BaPbZr$_2$O$_6$ in I4mm, uniaxial ε_[100] = +1%, ε$_⊥$ = 0; DFT (PBEsol); calculated band gap: 3.27 eV
TiSSe in P3m1, at the lattice parameters of HfSSe; HSE06 hybrid DFT; calculated band gap: 0.83 eV